First-principles data

DFT (r2SCAN) gives a (010) slab of TaNb$_7$Mn$_{16}$Sn$_8$ (space group Pmm2) a specific surface energy of 1.4 J/m^2.
DFT (r2SCAN) predicts that a (201) slab of Ti$_4$MnGaAl$_2$ (space group Pmmm) has a specific surface energy of 1.7 J/m^2.
DFT-PBEsol gives the (100) surface of ScCoPdSn (space group P4/nmm) a specific surface energy of 1.4 J/m^2.
DFT (r2SCAN) gives the (311) surface of Fe2Pd6B (space group Fm-3m) a specific surface energy of 1.7 J/m^2.
DFT (r2SCAN) gives the (01-18) surface of CoB (space group R-3m) (no spin) a specific surface energy of 2.4 J/m^2.
r2SCAN+U predicts that a (110) slab of Fe$_4$Si$_5$O$_5$(PO$_4$)(P$_2$O$_7$)$_5$ (space group P1) (remark: may be polar) has a specific surface energy of 1.1 J/m^2.
DFT (r2SCAN) gives a (103) slab of Ti$_3$W$_5$Ru$_2$ (space group P4/mmm) a specific surface energy of 3.4 J/m^2.
r2SCAN+rVV10 gives a (10$\bar{1}$0) slab of Cs$_3$Eu$_2$Cl$_9$ (space group P$\bar{3}$m1) a specific surface energy of 0.2 J/m^2.
r2SCAN+rVV10 predicts that the (30-1) surface of Ru2OBr2Cl4 (space group C2/m) has a specific surface energy of 0.2 J/m^2.
DFT (r2SCAN) predicts that a (10$\bar{1}$0) slab of NaBaAlWO$_6$ (space group P6$_3$mc) has a specific surface energy of 0.7 J/m^2.
DFT (r2SCAN) gives the (110) surface of Li2Mn2GeO5 (space group Cmc21) a specific surface energy of 0.8 J/m^2.
DFT-PBEsol predicts that a (131) slab of HfTi$_2$Cr$_3$Ge$_3$ (space group Amm2) has a specific surface energy of 2.1 J/m^2.
DFT (r2SCAN) gives the (110) surface of Hf5MnSb2 (space group I4/mcm) a specific surface energy of 1.3 J/m^2.
r2SCAN+D4 predicts that a (10$\bar{2}$) slab of Nb$_2$VS$_9$ (space group P2$_1$/m) has a specific surface energy of 0.3 J/m^2.
DFT (r2SCAN) gives the (111) surface of TaNiAs (space group Pnma) (no spin) a specific surface energy of 1.4 J/m^2.
DFT (r2SCAN) predicts that a (102) slab of Mn$_3$CoPd$_2$ (space group P4/mmm) has a specific surface energy of 1.8 J/m^2.